When a slab cut parallel to the (010) plane of RhCu₅ (about 7 Å thick, with Ni for the outermost Cu) is calculated with HSE06, the magnetization M is 0.53 μ_B/atom.